Simulation summary

Within r2SCAN+rVV10, C$_{4}$H$_{8}$AsOPS$_{2}$ in P$\bar{1}$ is found to have a bulk over shear modulus of 1.78, a longitudinal sound speed of 3.49 km/s, a transverse sound speed of 1.98 km/s, a mean sound speed of 2.20 km/s, a Debye temperature of 292 K and a minimum lattice thermal conductivity of 0.83 W/(m K). Within r2SCAN, Sr$_{3}$TiGe$_{2}$O$_{9}$ in P$\bar{3}$m1 is found to have a bulk over shear modulus of 1.49, a longitudinal sound speed of 7.89 km/s, a transverse sound speed of 4.70 km/s, a mean sound speed of 5.20 km/s, a Debye temperature of 690 K and a minimum lattice thermal conductivity of 1.9 W/(m K).